Computed values

r2SCAN+rVV10 gives the (310) surface of Cd2Sn2As3P (C2) a surface energy σ of 0.76 J m-2.
r2SCAN+rVV10 gives SiTe (Cmc21) an interlayer slip barrier per unit area of 6.27 meV/Å^2 and an interlayer sliding barrier (at the harder gap if there are two) of 6.27 meV/Å^2.
r2SCAN+U gives MnBa2O3 (C2/c) a volumetric mass density of 5.86 g/cm3 and an E_compound − E_competing phases of -20 meV/atom.
r2SCAN meta-GGA predicts that Sc5As2Se (Pnma) has a cell volume per atom of 19.6 Å³ per atom.
r2SCAN meta-GGA predicts that the (010) surface of YGe2 (Cmmm) has an Ead (intact N2, r2SCAN) of -0.22 eV.
r2SCAN meta-GGA predicts that ZrIn8Si7O28 (Cm) has a Debye velocity vD of 3.84 km s⁻¹, a maximum speed of sound in any direction of 7.56 km s⁻¹, a minimum acoustic velocity v_min over all propagation directions of 2.87 km s⁻¹, an acoustic impedance Z (polycrystal) of 34.4 MRayl and a Cahill–Watson–Pohl κL,min at T = 300 K of 1.17 W/(m K).
r2SCAN meta-GGA gives Zr9S2 (I41/amd) a bulk modulus B of 112 GPa.
the study of a defect (r2SCAN+rVV10, against HSE06's band edges) gives Ni on the Si site (Ni_Si) in Ag2SiSe3 (Cmc21) a ΔEf of the defect at midgap under optimal growth conditions for its formation of 0.85 eV.